Calculated properties

compound; space group; system; method; remark; result
gaseous In(O)Me; -; name: methyloxoindium; binary-encounter-Bethe (BEB) theory on G0W0 levels//ωB97X-D3(BJ); not checked against measurements; "total electron ionization cross section at 70 eV 9.72 Å²; total electron ionization cross section at 100 eV 9.64 Å²; total electron ionization cross section at 200 eV 8.01 Å²; total electron ionization cross section at 500 eV 4.94 Å²; total electron ionization cross section at 1000 eV 3.07 Å²"
cubic tantalum(III) nitride; Fm-3m, no. 225; -; PBEsol on rescaled r2SCAN geometries; not checked against measurements; bulk ballistic conductance per unit area along [1-10] at 300 K 1.67 ×10¹⁵ S/m²
hexagonal titanium carbosilicide; P63/mmc, no. 194; iridium-for-titanium substitution (Ir_Ti), energetically preferred site among the inequivalent ones; optB86b-vdW on r2SCAN geometries; not checked against measurements; Ir impurity formation energy, referenced to bulk Ir and bulk Ti 2.22 eV
polar Pca2_1 HfO2(001) slab between the (110) faces of two tungsten electrodes shorted together; -; 8 cation planes thick, bcc W strained to fit the film, abrupt single-domain model, polarization counted from cubic fluorite, with 1/2 O added and 1/2 H added for each outermost cation at its top interface, polarized toward the top interface, at the interface that the polarization points away from; r2SCAN+rVV10; not checked against measurements; "areal density of contacts between oxygen in the film and tungsten in the electrode 19.1 per nm²; minimum O(film)–W(electrode) interatomic distance d_min 2.06 Å; mean separation of film O and electrode W atoms in contact across the interface 2.18 Å; areal density of contacts between hafnium in the film and tungsten in the electrode 28.0 per nm²; minimum Hf(film)–W(electrode) interatomic distance d_min 2.92 Å; mean separation of film Hf and electrode W atoms in contact across the interface 3.43 Å"
m-zirconium(IV) oxide; -; platinum-for-zirconium substitution (Pt_Zr), net spin moment: 1 μB for charge -1, 0 μB for charge -2, metastable defect configuration for charge -1; DD-r2SCAN; "one charge is never the lowest (negative U); the host also self-traps holes; such values missed their lab check"; luminescence band width at 0 K for capture of a hole by the defect with charge -2 0.48 eV
Si(110) with adsorbed H covering the rest of the surface; -; band of the symmetric C-H stretch of CH3 bonded to Si (one mode per cell) at the reacting site after the step SiH3CH3(g) → SiH2CH3* + H* (at two bonded surface atoms (bare Si and bare Si)), cell area 1.3 nm²; rev-vdW-DF2; "not checked against measurements; the product may have lower forms"; out-of-plane IR intensity per cell 1.8 km/mol
gas-phase dissociation Sc(NMe2)2(OH) → Sc(NMe2)(OH) + NMe2; -; -; PBE0-D3(BJ)//ωB97X-D3(BJ); not checked against measurements; BDE(0 K) 3.57 eV
SnH3(CH3) + SiH4 → SnH4 + SiH3CH3 (gas-phase ligand exchange); -; -; transition-state theory with Eckart tunneling on ωB97M-V//ωB97X-D3(BJ); not checked against measurements; "log₁₀[k_∞(100 °C)/(cm³ molec⁻¹ s⁻¹)] -51.5; log₁₀[k_∞(200 °C)/(cm³ molec⁻¹ s⁻¹)] -43.3; log₁₀[k_∞(300 °C)/(cm³ molec⁻¹ s⁻¹)] -38.0; log₁₀[k_∞(400 °C)/(cm³ molec⁻¹ s⁻¹)] -34.2"
In-Ga-Zn oxide (amorphous, 1:3:2 metal atomic ratio); -; "Zn atom (bonded to 5 O; to 4 O without the defect; 2.52 Å from the defect) at interstitial H (charge -1; as a hydroxyl; nearest metals Ga at 2.3 Å, Zn at 2.5 Å, Zn at 3.0 Å, In at 3.2 Å and Zn at 3.4 Å)"; r2SCAN meta-GGA; "not checked against measurements; a learned potential made the glass; metals trap two of the electrons, and in HSE06 such forms are almost never as stable as charge +1; without the cell's charged background, about 0.2 eV higher per unit of positive charge; with the core hole its sign may differ"; "initial-state Zn 1s binding energy relative to the average for zinc in the defect-free film 0.49 eV; defect-induced initial-state shift in the Zn 1s binding energy of the same atom 0.18 eV"
sinoite (disilicon dinitride oxide); -; carbon–carbon complex (C_N–C_N), charge 0, spin 1, about C1 symmetry, nucleus: Si with 1 O at 1.63 Å, 2 N at 1.72 to 1.73 Å and 1 C at 1.81 Å, 1.81 Å from the atom with the most spin; r2SCAN on HSE06 geometries; the isotropic part lacks core polarization; "isotropic hyperfine interaction with the ²⁹Si nucleus 17.5 MHz; A_dip(²⁹Si) (A∥ = A_iso + 2A_dip) 0.65 MHz"
In-Ga-Zn oxide (amorphous, 3:1:1 metal atomic ratio); -; "In atom (neighbours O at 2.10, 2.14, 2.17, 2.19, 2.35 and 2.43 Å; nearest metal Ga at 2.87 Å; 2.62 Å from the defect) at interstitial H (charge +1; as a hydroxyl; nearest metals Zn at 2.3 Å, In at 2.6 Å, In at 2.6 Å, In at 2.6 Å and In at 3.0 Å)"; HSE06 on r2SCAN geometries; "such values missed their lab check, which had only other elements; a learned potential made the glass; the structure isn't a minimum in HSE06; includes a lasting rearrangement of the glass"; "¹¹⁵In quadrupole coupling C_Q (eQV_zz/h) -250 MHz; EFG asymmetry parameter η 0.69"
B1 magnesium monoxide; -; fluorine–titanium complex (F_O–Ti_Mg), lowest-energy structure taken separately for each charge; HSE06 hybrid DFT; "the supercell may bias an open shell's anisotropy; not checked against measurements"; "E_f(strained) − E_f(unstrained) for q = +1 at E_F = E_VBM, hydrostatic ΔV/V_0 = -1.5% 87 meV; E_f(strained) − E_f(unstrained) for q = +1 at E_F = E_VBM, hydrostatic ΔV/V_0 = +1.5% -85 meV; formation energy relative to the unstrained crystal at -2% biaxial strain in the (001) plane, most stable orientation, defect charge +1, Fermi energy at the valence band edge 221 meV; formation energy relative to the unstrained crystal at +2% biaxial strain in the (001) plane, most stable orientation, defect charge +1, Fermi energy at the valence band edge -114 meV; formation enthalpy change of the defect in charge state +1 with uniaxial loading along [110] to -1% strain, preferred orientation, Fermi energy at the valence-band edge 68 meV; formation enthalpy change of the defect in charge state +1 with uniaxial loading along [110] to +1% strain, preferred orientation, Fermi energy at the valence-band edge 7 meV"
In-Ga-Zn oxide (amorphous, 1:2:1 metal atomic ratio); -; "Zn atom (bonded to 4 O; 3.19 Å from the defect) at interstitial H (charge -1; as H on metal; nearest metals Ga at 1.6 Å, Ga at 2.7 Å, Ga at 2.9 Å, Zn at 3.2 Å and Zn at 3.4 Å)"; r2SCAN meta-GGA; "such values missed their lab check; a learned potential made the glass; usually not the lowest form at this charge"; "⁶⁷Zn quadrupole coupling C_Q (eQV_zz/h) -22.2 MHz; EFG asymmetry parameter η 0.78"
In-Ga-Zn oxide (amorphous, 1:1:2 metal atomic ratio); -; "O atom (bonded to 1 Ga and 2 Zn; 3.17 Å from the defect) at an O vacancy (charge +2; the missing O was bonded to 2 In, 1 Ga and 1 Zn; nearest metals In at 2.3 Å, Zn at 2.5 Å, Ga at 2.8 Å, In at 2.8 Å and Ga at 3.0 Å)"; LAK on r2SCAN geometries; "such values missed their lab check; a learned potential made the glass; the sign means little, as η is near 1"; ¹⁷O QCC (C_Q) -4.60 MHz
cubic aluminium arsenide; F-43m, no. 216; As on Al's site at the As core of the 90° Shockley partial, Burgers vector 1/6⟨112⟩, line along ⟨110⟩, glide plane (111), core structure: glide set, with the double-period reconstruction, one defect per 16.1 Å of line; r2SCAN meta-GGA; this method missed its lab check in Si; "dislocation binding energy for a Fermi level 0.78 eV above the valence band maximum, positive if attractive 0.93 eV; dislocation binding energy for a Fermi level 1.18 eV above the valence band maximum, positive if attractive 1.63 eV"
beta-Ga2O3; C2/m; N on O's site next to a vacancy of O, on the O site with 4 Ga neighbours at a mean 2.01 Å and the O site with 3 Ga neighbours at a mean 1.87 Å, net spin 1 μB at charge +2 and 0 μB at charge +1, in a metastable form at charge +1; HSE06 hybrid DFT; such barriers missed their lab check, and real ones can be far lower; "classical e⁻ capture barrier (CCD curve crossing, q_initial = +2) 0.16 eV; Marcus barrier for electron capture in charge state +2 0.15 eV"
SiH3CH3 on silicon-terminated tetragonal MoSi2(112) with a pre-existing CH3 coverage of 6.5 per nm²; -; surface cell area 1.24 nm²; rev-vdW-DF2; "the surface itself rearranges; the layer rearranges into a lower form than its reference; may include a further rebuilding of the surface"; "intramolecular C–H bond length of the adsorbed species 1.10 Å; intramolecular C–Si bond length of the adsorbed species 1.88 Å; maximum Si-H bond length within the adsorbate 1.50 Å"
interstitial H in amorphous In-La oxide (In:La = 5:1); -; mean over sites; r2SCAN meta-GGA; "a learned potential made the glass; probably too shallow; leaves out levels buried in the valence band, so may be too shallow"; ε_occ(H) − E_CBM, q = -1 -1.22 eV
bixbyite diindium trioxide; -; magnesium–nitrogen complex (Mg_In–N_O), charge +1, spin 1/2, on the In site with 6 O at a mean 2.19 Å, about C1 symmetry, nucleus: In with 5 O at 2.12 to 2.24 Å and 1 N at 2.29 Å, 2.29 Å from the atom with the most spin; HSE06 hybrid DFT; the isotropic part lacks core polarization; "¹¹⁵In isotropic hyperfine constant -111 MHz; b(¹¹⁵In) (A∥ = a + 2b) 2.71 MHz"
wurtzite aluminium nitride; P63mc, no. 186; arsenic-for-aluminum substitution (As_Al), charge state -1, 1 unpaired electron, free-carrier scattering neglected, directionally averaged; HSE06 (partly with r2SCAN force constants) + T-matrix and Boltzmann transport; "the same calculation in r2SCAN missed its lab check on dopants that give free carriers; the defect's scattering is probably a little low; leaves out scattering by the defect's spin or reorientation; rough, as it's largely extrapolated to long waves; from a small supercell, whose images affect the defect strongly"; phonon heat conductivity for 1 × 10²¹ defects per cubic centimeter at 300 K 32.4 W/(m·K)
non-crystalline In-Ga oxide of metal composition In:Ga = 1:5; -; "In atom (neighbours O at 2.06, 2.10, 2.12, 2.15 and 2.33 Å; nearest metal Ga at 2.94 Å), pristine structure from quench run 7"; r2SCAN meta-GGA; "not checked against measurements; a learned potential made the glass"; initial-state In 1s binding energy relative to the average for indium in the defect-free film 0.12 eV
gas-phase dissociation PtF(acac) → Pt(acac) + F; -; acac: acetylacetonato; B2GP-PLYP-D3(BJ)//ωB97X-D3(BJ); not checked against measurements; BDE(0 K) 4.40 eV
bare Co(0001); -; O atom (bonded to H and C) of intact adsorbed tBuCOOH, coverage 1.19 per nm²; PBEsol ΔSCF on r2SCAN+rVV10 geometries; not checked against measurements; core-level O 1s binding-energy shift (relative to O bonded to H and C in gaseous tBuCOOH, after adding the adsorbate-free surface's work function) -1.21 eV
reaction Mo(CH2CHCH2)Cp(CO)2* → Mo(cyclo[CCHCHCHCH])(CH2CHCH2)(CO)2* + H* on Mo(111); -; -; r2SCAN+rVV10//rev-vdW-DF2; the same calculation in rev-vdW-DF2 missed its lab check; "forward barrier E_a,fwd, referenced to the adsorbed reactant 0.64 eV; E_TS relative to the gas-phase reactant -4.86 eV"
germanium-I; -; indium–vacancy complex (In_Ge–Vac_Ge), at the measured lattice, charge -2, spin 1/2, about C2h symmetry, nucleus: Ge with 3 Ge at 2.45 to 2.50 Å and 1 In at 2.86 Å, with the most spin, mean of 4 alike; HSE06 hybrid DFT; "probably depends on the cell's size; sensitive to the k-mesh"; "Voronoi spin population of the atom 0.104 electrons; atomic s spin population ρ_s (PAW sphere) 0.017 electrons; N_p↑ − N_p↓ in the atom's PAW sphere 0.051 electrons"
aqueous cleavage of the Si-Si bond of SiF3-SiH2PH2 (a cluster model of phosphorus-doped silicon) by F⁻; -; with 3 extra explicit water molecules and 1 M etchant, via an associative route other than the lowest route identified; LC-ωPBE-D3(BJ)/SMD//B3LYP-D4; "this method missed its lab check; rough, as a constrained structure stands in for a saddle"; overall free-energy barrier ΔG‡ (25 °C, largest climb from the reactants or any earlier minimum) 89.7 kJ/mol
additional nickel atom in the amorphous GeSe matrix; -; net charge +2, mean of per-cell minimum-energy sites; r2SCAN meta-GGA; "this method missed its lab check; a learned potential made the glass"; minimum interatomic distance to Ni 2.30 Å
tetragonal dititanium nitride; P42/mnm, no. 136; solute In atoms, Δμ_i ≤ 0 and vacancy E_f ≥ 0 as the only bounds on the rich limits, no limits from other compounds; PBEsol on r2SCAN geometries; "the same calculation in r2SCAN missed its lab check; this route is in doubt"; "Ti-rich equilibrium activation enthalpy of diffusion via V_Ti, with its most stable site as the zero of energy 5.44 eV; N-rich equilibrium activation enthalpy of diffusion via V_Ti, with its most stable site as the zero of energy 3.23 eV"
an extra Re atom in amorphous Cu50Zr50; -; relaxed from the largest voids, mean over sites; r2SCAN meta-GGA; a learned potential made the glass; "Bader charge of Re at the saddle point of the lowest-barrier hop -1.92 e; V_B(Re) at the TS of the lowest-E_a hop 26.2 Å^3; m_Re at the transition state (TS) of the lowest-barrier hop 0 μ_B; Re nearest-neighbor distance in the transition state of the easiest hop 2.50 Å"
ScCl2⁻ + NiPr2 dissociation channel of gas-phase ScCl2(NiPr2)⁻; -; -; ωB97M-V//ωB97X-D3(BJ); not checked against measurements; energy change on dissociation at 0 K 3.39 eV
alpha-Al2O3; R-3c; interstitial Ir, charge +2, spin 1/2, about Ci symmetry, nucleus: Ir with 6 O at 2.03 to 2.22 Å and 2 Al at 2.29 Å, part of the defect and with the most spin; HSE06 hybrid DFT; "transition-metal guests' couplings missed their lab check; much of the isotropic part may be the PAW potential's error; the PAW potential made test molecules' isotropic parts too large; the orbital term is left out, and may be large; the isotropic part lacks core polarization; in a test radical the isotropic part was over 25% off the all-electron value"; "smallest-magnitude principal value of the ¹⁹³Ir hyperfine tensor 12.1 MHz; ¹⁹³Ir A-tensor principal component (middle by magnitude) 15.7 MHz; largest-magnitude principal value of the ¹⁹³Ir hyperfine tensor 68.0 MHz"
SiH4* → SiH3* + H* on NiSi(111), Ni/Si termination, 1.9 OCH(CH3)CH2NMe2 per nm² precoverage; -; 1.54 nm² cell, dmap: 1-dimethylamino-2-propoxide; RPBE//rev-vdW-DF2; "an adsorbed state may be short-lived; the layer has a lower arrangement that the search missed"; forward barrier E_a,fwd, referenced to the adsorbed reactant 0.69 eV